First-principles data

gaseous Ge(OH)(dmap) (name: (1-dimethylamino-2-propoxo)(hydroxo)germanium) was studied in PBE0-D3(BJ)//ωB97X-D3(BJ) (remark: not checked against measurements; the ion is at best metastable), where its anion vertical detachment energy (the anion is rearranged) equals 0.78 eV.

Within r²SCAN, O interstitial defect in amorphous InGaZnO4 (at a site where it rests at charge 0 as a peroxide ion, with O bonded to Ga at 1.98 Å, Zn at 2.23 Å, In at 2.25 Å, and O bonded to Ga at 1.97 Å, Zn at 2.43 Å, Fermi level at the conduction band minimum, against ½O2) (remark: a learned potential made the glass; not checked against measurements, and a related check on crystals missed; a single hole may be bound too weakly; one site in one model) is found to have a formation energy (charge -1) of -0.27 eV.

the gas-phase dissociative electron attachment e⁻ + WEtF5 → WEtF4⁻ + F was studied in r²SCAN-D4//ωB97X-D3(BJ) (remark: not checked against measurements), where its thermochemical threshold energy at 0 K equals 2.99 eV.

the decomposition of surface-bound CH2C(O)CHO to surface-bound CH2C(O)CO and hydrogen adatom on Cu(111) was studied in rev-vdW-DF2 (remark: this method missed its lab check), where its activation barrier from the adsorbed reactant equals 0.91 eV.

Within r²SCAN, a H_i-O_i pair in silicon (Si) (charge +1, Cs symmetry, local vibrational mode: the 3rd highest of 4, shared by the defect's O and H) is found to have an isotope shift of the harmonic wavenumber (¹⁸O in place of ¹⁶O at the defect's O) of -38.3 cm-1 and an isotope shift of the harmonic wavenumber (³⁰Si in place of ²⁸Si at a Si 1.58 Å from the defect's H) of -5.3 cm-1.

Within r²SCAN, C on O's site next to interstitial H in beta-Ga2O3 [C2/m] (charge +1, on the O site with 3 Ga at 1.84 to 1.94 Å) (remark: such values missed their lab check, which had only other elements) is found to have an initial-state Ga 2p binding-energy shift from the perfect crystal (one atom 3.4 Å from the defect's centre) of 0.01 eV, an initial-state Ga 2p binding-energy shift from the perfect crystal (one atom 3.5 Å from the defect's centre) of 0.62 eV, an initial-state Ga 2p binding-energy shift from the perfect crystal (one atom 3.8 Å from the defect's centre, the lower in value of 2 sorts there) of 0.54 eV and an initial-state Ga 2p binding-energy shift from the perfect crystal (one atom 3.8 Å from the defect's centre, the higher in value of 2 sorts there) of 0.68 eV.

Interstitial Al in 2H-MoS2 [P63/mmc] was studied in HSE06 (remark: a lower state may be missing; this method missed its lab check on levels), where its zero phonon line (electron capture at charge +2) equals 1.00 eV, its relaxation energy (electron capture at charge +2) equals 0.02 eV, its emission peak if radiative (electron capture at charge +2) equals 0.98 eV and its emission width at 300 K (electron capture at charge +2) equals 0.08 eV.

gaseous Sb(OMe)2 (name: dimethoxoantimony) was studied in ωB97M-V without VV10//ωB97X-D3(BJ), where its dipole moment equals 0.09 D.

Within RPBE//rev-vdW-DF2, CH3CNHCH_ads on iridium (111) (remark: the same calculation in rev-vdW-DF2 missed its lab check) is found to have a formation energy (against CH4(g), NH3(g) and H2(g)) of 3.44 eV.

Within ωB97M-V/C-PCM//B3LYP-D4, combined attack by HF(aq) and H3O⁺(aq) on the SiON model cluster Si(OSiH3)2(NH2)-NHSiH3 with rupture of the Si–N bond (1 M pre-complexed etchant, +3 explicit H2O, associative route) (remark: this method missed its lab check) is found to have a Gibbs energy of the third intermediate relative to the separated reactants (adduct, 25 °C) of -81.7 kJ/mol, a Gibbs energy of the fourth transition state relative to the separated reactants (Si-N breaks, 25 °C) of -48.4 kJ/mol and a Gibbs energy of the product complex relative to the separated reactants (25 °C) of -112.6 kJ/mol.

the gas-phase dissociation GaH3(thf)⁻ (in loosely held pieces) → GaH3⁻ + THF (thf: tetrahydrofuran) was studied in ωB97M-V//ωB97X-D3(BJ) (remark: not checked against measurements; the ion is at best metastable; a dipole-bound anion wouldn't show in this basis), where its dissociation energy at 0 K equals 0.30 eV.

Within PW6B95-D3(BJ)//ωB97X-D3(BJ), the gas-phase reaction between WO2Cl2 and SiH4 yielding the addition product W(SiH3O)(OH)Cl2 (remark: not checked against measurements; strong spin-orbit coupling is left out) is found to have a reaction enthalpy at 298 K of 19.8 kJ/mol.

The etch step (*NH)2(*O)SiF + HCl(g) → (*NH)2SiClF + *OH (HCl breaking the Si-O back bond; NH in place of two of the site's O neighbours) on α-cristobalite SiO2(101) with 4.9 single silanols per nm² (1.63 nm² cell) was studied in rev-vdW-DF2//r²SCAN+rVV10 (remark: not checked against measurements), where its adsorption energy before reaction (negative if bound) equals -0.48 eV, its reaction energy (from the separated reactants to the product) equals 0.38 eV and its reaction energy (from the separated reactants to the product, at the best site found) equals 0.31 eV.

Within LDA, a 3-layer stack of WS2 in AbA CaC AcA stacking (sites lettered from the bottom, anions in capitals) (remark: not checked against measurements) is found to have a lattice constant (fixed at the lone layer's) of 3.131 Å, an electrostatic potential step (vacuum above minus below) of 79.3 mV and an out-of-plane 2D polarization (positive upward) of 0.702 pC/m.

Within PBEsol + defect scattering theory, Zn_Al in aluminum (Al) [Fm-3m] is found to have a residual resistivity in the dilute limit of 0.221 μΩ cm per at.%.

W_i in rutile titanium dioxide (best-case growth conditions for incorporation, μ_W = 0 eV with the elemental standard state as zero) was studied in r²SCAN with HSE06 band edges (remark: a lower state may be missing; the guest may have taken a host atom's site; not checked against measurements), where its formation energy with Fermi level at valence band top (charge +4) equals -9.38 eV.